With r²SCAN, we obtain for KO₈S₂Sb (No. 14) a distance to the convex hull of 0.0 meV atom⁻¹, a cohesion energy of 4.28 eV per atom, a calculated density of 3.40 g/cm^3 and a heat of formation with spin-orbit effects included of -1.610 eV per atom. Experimentally, KO8S2Sb (phase not stated) has a density of 3.3396 g/cm³ (277 K). With r²SCAN, we obtain for Al₄Cu₂Ir (No. 65) a bandgap calculated with spin–orbit coupling (SOC) of 0.00 eV. With r²SCAN, we obtain for Sc3Pd4Zn (R-3m) a real dielectric function ε_1(633 nm) of -4.0 and a dielectric loss factor ε″ at 633 nm wavelength of 5.8. Calculations on Cl₆IrLiNa (No. 163) with r²SCAN yield a site-averaged Ir spin moment (incl. induced contributions) of 0.99 μB. Calculations on Ca₂CrF₈Sr (No. 47) with r2SCAN+U yield an occupation n_3d per Cr atom of 4.2, a chromium 3d band centre (filled states only, valence band top at zero) of -1.37 eV, an occupation n_2p per F atom of 5.8 and a fluorine 2p band centre (filled states only, valence band top at zero) of -5.49 eV. Calculations on CoCl₂·4H₂O (No. 14) with r2SCAN+U+rVV10 yield a max. atomic-sphere spin moment m_s of 2.62 μB and a ΔE (lowest non-altermagnetic order minus lowest altermagnetic order) of -0.4 meV per magnetic atom. Calculations on BiGaZn (No. 216) with r²SCAN yield a DOS at the Fermi level of 0.050 per eV per atom. Calculations on Ge₂Pd₆Si (No. 189) with r²SCAN yield a bulk modulus B of 176 GPa. Calculations on Ca₂O₆TaTl (No. 146) with r²SCAN yield an ab-plane hole mass of 9.1 m_0 and a m_h* along c of 2.8 m_0. Calculations on C₈H₈O₆Zn (No. 15) with r2SCAN+rVV10 yield an occupation n_3d per Zn atom of 10, a zinc 3d band centre (filled states only, valence band top at zero) of -3.99 eV, an occupation n_1s per H atom of 0.5, a hydrogen 1s band centre (filled states only, valence band top at zero) of -5.80 eV, an occupation n_2p per C atom of 2.6 and a carbon 2p band centre (filled states only, valence band top at zero) of -4.18 eV. Calculations on Ti2FeIr2AgAl2 (P-4m2) with r²SCAN yield a Ti–Fe nearest-neighbor distance of 2.60 Å, a Ti–Ir nearest-neighbor distance of 2.60 Å, a Fe–Al nearest-neighbor distance of 2.62 Å, an Ir–Al nearest-neighbor distance of 2.62 Å and an Ag–Al nearest-neighbor distance of 2.68 Å. With r²SCAN, we obtain for Ca6Al2O (C2/m) a d ln μ/d ln V of the magnetic moment μ of 0.38 and a bulk modulus under hydrostatic loading of 35.7 GPa. Calculations on UIr3B2 (P6/mmm) with r²SCAN yield an absorption cross section per unit volume of a small sphere in water from 400 to 700 nm of 12 μm²/μm³ and an absorption cross section per unit volume of a small sphere in water from 700 to 1350 nm of 3.7 μm²/μm³. With r²SCAN, we obtain for Zn2(BO3)(OH) (P21) an energy separation between the two highest valence bands of 0.01 eV. Calculations on Au₂Ga₂La (No. 139) with r²SCAN yield a ⟨V_Bader⟩(La) of 22.5 Å³, a ⟨V_Bader⟩(Au) of 24.1 Å³ and a ⟨V_Bader⟩(Ga) of 16.8 Å³. Calculations on AgSr₂Zn (No. 38) with r²SCAN yield an absorption cross section per unit volume of a small sphere in water from 400 to 700 nm of 42 μm²/μm³ and an absorption cross section per unit volume of a small sphere in water from 700 to 1350 nm of 5.4 μm²/μm³. Calculations on Ge₂Sn₂Zr₅ (No. 64) with r²SCAN yield a DOS at the Fermi level of 0.62 per eV per atom. Calculations on Cs2TlFeF6 (Fm-3m) with r2SCAN+U yield a ⟨V_Bader⟩(Cs) of 34.9 Å³, a ⟨V_Bader⟩(Tl) of 26.5 Å³, a ⟨V_Bader⟩(Fe) of 7.2 Å³ and a ⟨V_Bader⟩(F) of 15.5 Å³. With r2SCAN+U, we obtain for Cd₂F₉MnRb₃ (No. 164) an average QTAIM charge of Rb of 0.91 e, an average QTAIM charge of Cd of 1.49 e, an average QTAIM charge of Mn of 1.65 e and an average QTAIM charge of F of -0.82 e. With HSE06, we obtain for Ac₂CaO₆Zr (No. 14) a computed bandgap energy of 6.07 eV. With r2SCAN+rVV10, we obtain for Rb2Ag2UTe4 (C2/m) an E_form of -0.91 eV per atom. Calculations on FeIrV₆ (No. 38) with r²SCAN yield a Drude plasma frequency of 3.84 eV, an rms electron group velocity at E_F of 3.55 ×10⁵ m/s, a product of electrical resistivity ρ and carrier mean free path λ of 13.8 ×10⁻¹⁶ Ω m², a lowest Drude plasma frequency of 3.40 eV, a largest principal value of ω_p of 4.08 eV and a ρ × λ (best axis) of 12.9 ×10⁻¹⁶ Ω m². With r²SCAN, we obtain for Fe₂SiW (No. 123) an interband ε_2 averaged over 800–2500 nm of 39. Calculations on CuPdRhSe₄ (No. 74) with r²SCAN yield a reflectance at 450 nm of 52 %, a reflectance at 550 nm of 48 %, a reflectance at 633 nm of 46 % and a reflectance at 650 nm of 46 %. With r²SCAN, we obtain for Rh₂RuY₃ (No. 123) a Drude plasma frequency of 5.03 eV, an rms electron group velocity at E_F of 7.12 ×10⁵ m/s, a product of electrical resistivity ρ and carrier mean free path λ of 14.6 ×10⁻¹⁶ Ω m², a lowest Drude plasma frequency of 4.93 eV, a largest principal value of ω_p of 5.23 eV and a ρ × λ (best axis) of 14.3 ×10⁻¹⁶ Ω m². With r²SCAN, we obtain for Al₃Ca₂Ga₄Zn (No. 115) a calculated density of 4.25 g/cm^3. Calculations on C10H8N14Zn (P-1) with r2SCAN+rVV10 yield an energy separation between the two highest valence bands of 0.09 eV. With r²SCAN, we obtain for Ta3S2 (Aem2) a shear elastic modulus of 76.1 GPa, an E-modulus of 191 GPa, a Poisson coefficient of 0.25, a calculated density of 11 g/cm^3, a bulk modulus under hydrostatic loading of 126 GPa and a universal elastic anisotropy index of 0.17. With r²SCAN, we obtain for Al₄Au₂Zr₃ (No. 12) an interband ε_2 averaged over 800–2500 nm of 30. With r2SCAN+U, we obtain for Mn4OF6 (P42/nmc) a site-averaged Mn spin moment (incl. induced contributions) of 5 μB. Calculations on La5Ir2Ge (I4/mcm) with r²SCAN yield an ε_2^inter(3 eV) of 14 and an ε_2^inter(5 eV) of 8.3. With r²SCAN, we obtain for La7Pt3 (P63mc) a DOS at the Fermi level of 0.99 per eV per atom.